Calculated properties

HISS gives the (010) facet of Cd₂Mg₂STe₃ [Cm, monoclinic] (4.4 Å film) an electron affinity χ of 3.01 eV.
SevenNet-0 (machine-learned potential) predicts that a Cl_O center in Y₄O [Pm3̄m, cubic] (1 in 8) has a substitution energy of 3.18 eV.
GAM predicts that the (110) facet of Ga₂Mg [I4/mmm, tetragonal] (4.3 Å film) (remark: doubtful) has an electronic DOS in a window of about ±0.2 eV centered on the Fermi energy of 0.512 states/eV per atom.
HSE06 predicts that Sr2MgRh4As3 [C222] has an electronic DOS in a window of about ±0.4 eV centered on the Fermi energy of 0.404 states/eV per atom.
r²SCAN predicts that GaAl₃C₃ [Pm, monoclinic] has a formation enthalpy of -0.10 eV/atom.
MS1 predicts that a neutral Ni_Cr center in Ni₄CrZr [F4̄3m, cubic] (24-atom cell) (remark: not the ground state) has an electronic DOS in a window of about ±0.4 eV centered on the Fermi energy of 0.792 states/eV per atom, a spin polarization ratio near the Fermi energy of -1.40 %, a net spin magnetisation per cell of 16.91 μB and a maximum spin magnetic moment on a single atom of 3.492 μB.
r²SCAN predicts that a neutral V_In center (site 1 of 3) in In₃NAsSb [Cm, monoclinic] (36-atom cell, from the pure elements) has a defect formation enthalpy ΔH_f of 1.54 eV.
HSE06 gives a neutral V_In center (next to 3 Bi and 9 In) in BiIn₅ [R32, rhombohedral] (24-atom cell) an electronic DOS in a window of about ±0.4 eV centered on the Fermi energy of 0.441 states/eV per atom.
rev-vdW-DF2 gives the (100) facet of InAg₃Ca [I4mm, tetragonal] (10.3 Å film) a work function φ of 3.80 eV.
r²SCAN gives CrZrB [P4/nmm, tetragonal] a lattice parameter along the a axis of 3.374 Å, a c of 6.781 Å, a crystal density of 6.629 g/cm³, a mean distance to the closest neighbouring atom of 2.352 Å and a minimum atomic pair distance r_min of 2.256 Å.
r2SCAN+rVV10 predicts that a Pb_In center (next to 8 In and 4 Y) in In₆ScY [P4/mmm, tetragonal] (1 in 24) has a substitution energy of 0.27 eV.
rev-vdW-DF2 gives a sheet of ZrS2IBr [P-1] (2 layers) a cleaving energy of 0.23 J m-2.
PBEsol predicts that InFe₂Nb [Fm3̄m, cubic] has a V/N of 13.9 Å3/atom.
HISS predicts that the (110) facet of CaLi₂Br₄ [C2/m, monoclinic] (8.1 Å film) has a computed minimum direct energy gap of 6.156 eV.
SOGGA gives the (112̄0) facet of ZrCaP₂ [R3m, rhombohedral] (7.6 Å film) an electron affinity χ of 3.64 eV.
PBEsol predicts that Ru₃TiSc₂Li₂O₁₂ [P1, triclinic] (remark: doubtful) has a V/N of 10.0 Å3/atom.
HISS predicts that the (110) surface of Al2CS [I-42d] (10.6 Å film) (remark: doubtful: it includes the strain energy of another functional's geometry) has a surface energy per unit area of 1.69 J m-2.
MACE-MPA-0 (machine-learned potential) predicts that a Ru_In center in thortveitite-type indium digermanate [C2/m, monoclinic] (1 in 6) has a substitution energy of 3.11 eV.
rev-vdW-DF2 gives a neutral V_Mg center (12-fold site) in Pd₄MgAs₂ [P1, triclinic] (28-atom cell) an electronic DOS in a window of about ±0.4 eV centered on the Fermi energy of 0.421 states/eV per atom.
PBEsol predicts that a neutral O vacancy (site 1 of 2) in 6H-BaFeO3 [P63/mmc] (30-atom cell, from the pure elements) has a defect formation enthalpy ΔH_f of 2.23 eV.
r²SCAN gives the (001) facet of Bi₂SnBa₂ [Immm, orthorhombic] (10.2 Å film) a mean distance to the closest neighbouring atom of 3.378 Å, a film thickness (nucleus to nucleus) of 9.179 Å and a minimum atomic pair distance r_min of 3.255 Å.
r²SCAN predicts that the (11-20) surface of SrCuP [P-6m2] (18.2 Å film) has a surface energy per unit area of 0.98 J m-2.
PBEsol predicts that the (101) facet of Pd₂Nb₃ [I4/mmm, tetragonal] (11.0 Å film) has a work function φ of 4.36 eV.
WC gives the (100) surface of LaBiO2Te [I4mm] (8.1 Å film) an ionization energy of 3.93 eV.
r²SCAN gives a neutral V_Au center in CoAuNa₄O₅ [Cmcm, orthorhombic] (44-atom cell) a maximum spin magnetic moment on a single atom of 2.793 μB.
PBEsol gives the (11-20) surface of CsAgTeCl6 [P312] (10.4 Å film) a surface energy per unit area of 0.18 J m-2.
r²SCAN predicts that the (112̄0) facet of GaV₂C [R3̄m, rhombohedral] (8.7 Å film) has an electronic DOS in a window of about ±0.2 eV centered on the Fermi energy of 0.660 states/eV per atom.
HSE06 gives the (100) facet of RhCa₂F₈ [C2/m, monoclinic] (9.0 Å film) a maximum spin magnetic moment on a single atom of 0.631 μB.
HSE06 predicts that the (112̄0) facet of Cu₂Pt₂Co [R3m, rhombohedral] (4.0 Å film) has a computed energy gap of 0.00 eV.
HSE06+D3(BJ) predicts that a sheet of Zr2VTe6 [C2/m] (1 layer) has a net magnetic moment μ of 0.20 μB per atom.
BLYP gives Fe substituting for Ni in Ca3NiGa3 [P-1] (1 in 4) an electronic DOS in a window of about ±0.4 eV centered on the Fermi energy of 0.701 states/eV per atom, a spin polarization ratio near the Fermi energy of -4.35 %, a net spin magnetisation per cell of 1.361 μB and a maximum spin magnetic moment on a single atom of 1.769 μB.
B1WC predicts that Si substituting for Sb in SrCaSb [I4/mmm] (1 in 10) has a net spin magnetisation per cell of 1 μB and a maximum spin magnetic moment on a single atom of 0.018 μB.